DFT results

Crystal & Symmetry & Functional & Result \\
\hline
Pd$_{3}$BiTe & P2/m & r2SCAN meta-GGA & mean atoms-in-molecules (AIM) charge on Pd -0.21 e; mean atoms-in-molecules (AIM) charge on Bi 0.55 e; mean atoms-in-molecules (AIM) charge on Te 0.07 e \\
ordered SrSe$_{0.75}$S$_{0.25}$ & R-3m & r2SCAN+rVV10 & mean atoms-in-molecules (AIM) charge on Sr 1.51 e; mean atoms-in-molecules (AIM) charge on Se -1.50 e; mean atoms-in-molecules (AIM) charge on S -1.53 e \\
Nb$_{4}$GaB & P4/mcc & r2SCAN meta-GGA & mean atoms-in-molecules (AIM) charge on Nb 0.61 e; mean atoms-in-molecules (AIM) charge on Ga -0.95 e; mean atoms-in-molecules (AIM) charge on B -1.48 e \\
C$_{16}$H$_{13}$BrO$_{2}$S & P-1 & r2SCAN+rVV10 & mean atoms-in-molecules (AIM) charge on C 0.02 e; mean atoms-in-molecules (AIM) charge on H 0.06 e; mean atoms-in-molecules (AIM) charge on O -1.24 e; mean atoms-in-molecules (AIM) charge on S 1.38 e; mean atoms-in-molecules (AIM) charge on Br -0.08 e \\
BeGa2I4 & Cm & r2SCAN+rVV10 & mean atoms-in-molecules (AIM) charge on Be 1.62 e; mean atoms-in-molecules (AIM) charge on Ga 0.57 e; mean atoms-in-molecules (AIM) charge on I -0.69 e \\
C$_{12}$H$_{18}$ & R-3 & r2SCAN+rVV10 & mean atoms-in-molecules (AIM) charge on C -0.03 e; mean atoms-in-molecules (AIM) charge on H 0.02 e \\
Zr$_{7}$In$_{3}$ & C2/m & r2SCAN meta-GGA & mean atoms-in-molecules (AIM) charge on Zr 0.55 e; mean atoms-in-molecules (AIM) charge on In -1.28 e \\
Ti$_{4}$GaSnN$_{2}$ & P-6m2 & r2SCAN meta-GGA & mean atoms-in-molecules (AIM) charge on Ti 1.44 e; mean atoms-in-molecules (AIM) charge on Ga -1.01 e; mean atoms-in-molecules (AIM) charge on Sn -0.92 e; mean atoms-in-molecules (AIM) charge on N -1.92 e \\
CaAg$_{2}$IrF$_{8}$ & P2/m & r2SCAN meta-GGA & mean atoms-in-molecules (AIM) charge on Ag 0.89 e; mean atoms-in-molecules (AIM) charge on Ca 1.71 e; mean atoms-in-molecules (AIM) charge on Ir 2.03 e; mean atoms-in-molecules (AIM) charge on F -0.69 e \\
BaCaAu$_{2}$In & I-4m2 & r2SCAN meta-GGA & mean atoms-in-molecules (AIM) charge on Ba 1.30 e; mean atoms-in-molecules (AIM) charge on Ca 1.34 e; mean atoms-in-molecules (AIM) charge on Au -1.22 e; mean atoms-in-molecules (AIM) charge on In -0.20 e \\
Ba$_{2}$NiTe$_{4}$O$_{10}$Cl$_{2}$ & P-1 & r2SCAN+U & mean atoms-in-molecules (AIM) charge on Ba 1.67 e; mean atoms-in-molecules (AIM) charge on Ni 1.28 e; mean atoms-in-molecules (AIM) charge on Te 2.34 e; mean atoms-in-molecules (AIM) charge on Cl -0.74 e; mean atoms-in-molecules (AIM) charge on O -1.25 e \\
AgCu$_{2}$Se$_{3}$ & Cc & r2SCAN meta-GGA & mean atoms-in-molecules (AIM) charge on Ag 0.37 e; mean atoms-in-molecules (AIM) charge on Cu 0.50 e; mean atoms-in-molecules (AIM) charge on Se -0.46 e \\
Cu$_{3}$InTiTe$_{4}$ & P2$_{1}$/m & r2SCAN+rVV10 & mean atoms-in-molecules (AIM) charge on Cu 0.14 e; mean atoms-in-molecules (AIM) charge on In 0.62 e; mean atoms-in-molecules (AIM) charge on Ti 1.44 e; mean atoms-in-molecules (AIM) charge on Te -0.62 e \\
Dy$_{3}$FeGaS$_{7}$ & P6$_{3}$ & r2SCAN meta-GGA & mean atoms-in-molecules (AIM) charge on Dy 1.99 e; mean atoms-in-molecules (AIM) charge on Fe 1.07 e; mean atoms-in-molecules (AIM) charge on Ga 1.32 e; mean atoms-in-molecules (AIM) charge on S -1.19 e \\
RhAsP & P2$_{1}$/c & r2SCAN meta-GGA & mean atoms-in-molecules (AIM) charge on Rh -0.06 e; mean atoms-in-molecules (AIM) charge on As 0.15 e; mean atoms-in-molecules (AIM) charge on P -0.09 e \\
C$_{4}$H$_{6}$N$_{4}$O$_{8}$ & P-1 & r2SCAN+rVV10 & mean atoms-in-molecules (AIM) charge on C 0.19 e; mean atoms-in-molecules (AIM) charge on H 0.10 e; mean atoms-in-molecules (AIM) charge on O -0.44 e; mean atoms-in-molecules (AIM) charge on N 0.53 e \\
Sc$_{4}$Ru$_{7}$Ge$_{6}$ & Im-3m & r2SCAN meta-GGA & mean atoms-in-molecules (AIM) charge on Sc 1.62 e; mean atoms-in-molecules (AIM) charge on Ru -0.64 e; mean atoms-in-molecules (AIM) charge on Ge -0.34 e \\
GdHfF$_{7}$ & P2$_{1}$ & r2SCAN meta-GGA & mean atoms-in-molecules (AIM) charge on Gd 2.41 e; mean atoms-in-molecules (AIM) charge on Hf 2.94 e; mean atoms-in-molecules (AIM) charge on F -0.76 e \\
Nb$_{3}$Mo$_{2}$ & I4/mmm & r2SCAN meta-GGA & mean atoms-in-molecules (AIM) charge on Nb 0.41 e; mean atoms-in-molecules (AIM) charge on Mo -0.61 e \\
SrPdO3 & Pnma & r2SCAN meta-GGA & mean atoms-in-molecules (AIM) charge on Sr 1.63 e; mean atoms-in-molecules (AIM) charge on Pd 1.45 e; mean atoms-in-molecules (AIM) charge on O -1.03 e \\
C$_{20}$H$_{18}$N$_{2}$O$_{6}$ & P-1 & r2SCAN+rVV10 & mean atoms-in-molecules (AIM) charge on C 0.42 e; mean atoms-in-molecules (AIM) charge on H 0.06 e; mean atoms-in-molecules (AIM) charge on O -1.17 e; mean atoms-in-molecules (AIM) charge on N -1.23 e \\
Fr$_{6}$Br$_{3}$Cl$_{2}$ & C2/m & r2SCAN+rVV10 & mean atoms-in-molecules (AIM) charge on Fr 0.77 e; mean atoms-in-molecules (AIM) charge on Br -0.85 e; mean atoms-in-molecules (AIM) charge on Cl -0.88 e \\
Co$_{2}$GeTa$_{4}$Se$_{12}$ & C2/m & r2SCAN+rVV10 & mean atoms-in-molecules (AIM) charge on Co 0.23 e; mean atoms-in-molecules (AIM) charge on Ge 0.55 e; mean atoms-in-molecules (AIM) charge on Ta 1.74 e; mean atoms-in-molecules (AIM) charge on Se -0.66 e \\
BAsO$_{3}$ & P-1 & r2SCAN+rVV10 & mean atoms-in-molecules (AIM) charge on B 2.43 e; mean atoms-in-molecules (AIM) charge on As 1.88 e; mean atoms-in-molecules (AIM) charge on O -1.44 e \\